Calculated properties

r²SCAN with half a core hole predicts that an O atom (neighbours Ga at 1.93 Å (which has 4 O), Zn at 1.95 Å (4 O), Zn at 2.07 Å (4 O), In at 2.38 Å (6 O)) in amorphous In-Ga-Zn oxide (In:Ga:Zn = 2:1:3) (defect-free, quenched sample 6, rearranged to a lower form, 1 eV broadening, energy scale calibrated to ZnO's measured peak) (remark: such values missed their lab check; a learned potential made the glass) has an E_onset (O K-edge, σ = 0.25 Mb) of 532.30 eV, an intensity-weighted mean energy of the O K-edge absorption (528–548 eV) of 538.36 eV, an O K-edge XAS peak position (1st of 4 peaks) of 534.6 eV, an O K-edge NEXAFS peak energy (2nd peak out of 4) of 537.3 eV, a position of the 3rd of 4 oxygen K-edge X-ray absorption peaks of 543.4 eV and a 4th peak energy in O K-XANES (of 4 peaks) of 546.7 eV.

r²SCAN with a full core hole gives an O atom (neighbours Zn at 1.84 Å (which has 3 O), Ga at 1.86 Å (4 O), Zn at 2.00 Å (4 O)) in InGaZnO4 in a low-density amorphous state at 4.75 g/cm³ (melt-quench model no. 8, without defects, 1 eV smearing, energy calibration from the experimental ZnO peak position) (remark: such values missed their lab check; a learned potential made the glass) an E_onset (O K-edge, σ = 0.25 Mb) of 531.95 eV, an intensity-weighted mean energy of the O K-edge absorption (528–548 eV) of 538.50 eV, an O K-edge XAS peak position (1st of 4 peaks) of 534.6 eV, an O K-edge NEXAFS peak energy (2nd peak out of 4) of 538.8 eV, a position of the 3rd of 4 oxygen K-edge X-ray absorption peaks of 542.3 eV and a 4th peak energy in O K-XANES (of 4 peaks) of 547.0 eV.

r²SCAN with a full core hole gives an O atom (of a hydroxyl; neighbours Ga at 2.00 Å (which has 5 O), In at 2.23 Å (6 O), Ga at 2.26 Å (6 O); H at 0.981 Å; 0.98 Å from the defect) at interstitial H (charge +1; as a hydroxyl; nearest metals Ga at 2.4 Å, Ga at 2.6 Å, Ga at 2.7 Å, In at 2.8 Å and In at 2.9 Å) in amorphous In-Ga oxide (In:Ga = 1:5) (1 eV broadening, energy scale calibrated to ZnO's measured peak) (remark: such values missed their lab check; a learned potential made the glass) an E_onset (O K-edge, σ = 0.25 Mb) of 533.82 eV, an intensity-weighted mean energy of the O K-edge absorption (528–548 eV) of 539.53 eV, an O K-edge XAS peak position (1st of 2 peaks) of 536.0 eV and an O K-edge NEXAFS peak energy (2nd peak out of 2) of 539.1 eV.

r²SCAN with half a core hole gives an O atom (neighbours Ga at 2.00 Å (which has 6 O), In at 2.09 Å (6 O), In at 2.14 Å (6 O), In at 2.24 Å (6 O)) in amorphous In-Ga oxide (In:Ga = 2:1) (defect-free, quenched sample 3, 1 eV broadening, energy scale calibrated to ZnO's measured peak) (remark: such values missed their lab check; a learned potential made the glass) an E_onset (O K-edge, σ = 0.25 Mb) of 531.98 eV, an intensity-weighted mean energy of the O K-edge absorption (528–548 eV) of 539.04 eV, an O K-edge XAS peak position (1st of 2 peaks) of 533.8 eV and an O K-edge NEXAFS peak energy (2nd peak out of 2) of 540.8 eV.

LAK with a full core hole on r²SCAN geometries gives an O atom (neighbours Ga at 1.83 Å (which has 4 O), Zn at 1.97 Å (5 O), In at 2.05 Å (5 O); 3.6 Å from the defect) at an O vacancy (charge 0; the missing O was bonded to 2 Ga and 2 Zn; nearest metals Ga at 1.3 Å, Zn at 1.8 Å, Zn at 2.0 Å, Ga at 2.4 Å and Ga at 3.2 Å) in amorphous phase of In-Ga-Zn-O with 1:2:1 cation stoichiometry (convolved with a 1 eV broadening function, energies calibrated on the observed peak of ZnO) (remark: such values missed their lab check; a learned potential made the glass; includes a lasting rearrangement of the glass) an E_onset (O K-edge, σ = 0.25 Mb) of 532.23 eV, an intensity-weighted mean energy of the O K-edge absorption (528–548 eV) of 538.41 eV, an O K-edge XAS peak position (1st of 4 peaks) of 533.7 eV, an O K-edge NEXAFS peak energy (2nd peak out of 4) of 536.7 eV, a position of the 3rd of 4 oxygen K-edge X-ray absorption peaks of 540.3 eV and a 4th peak energy in O K-XANES (of 4 peaks) of 546.2 eV.